Simulation summary

## Ag2CuPS4 in I-42m
an optimally tuned hybrid with spin-orbit coupling results
theoretical bandgap: 2.3 eV

## CaGeI$_{4}$ in Cmmm
HSE06 results
theoretical bandgap: 2.9 eV

## Cu4TaW3O16 in P1
r2SCAN results
theoretical bandgap: 0.0 eV

## K$_{7}$Ga$_{9}$S$_{16}$ in P1
HSE06 results
theoretical bandgap: 3.4 eV

## Ba$_{5}$SrIn$_{4}$O$_{12}$ in Cmmm
HSE06 results
theoretical bandgap: 2.2 eV

## InNb$_{3}$O$_{6}$ in P$\bar{6}$2m
r2SCAN results
theoretical bandgap: 0.3 eV

## Ca$_{3}$Ga$_{2}$As$_{2}$S$_{2}$ in R$\bar{3}$m
HSE06 results
theoretical bandgap: 0.9 eV

## β-SnB$_{4}$O$_{7}$
G0W0 with spin-orbit coupling results
theoretical bandgap: 5.9 eV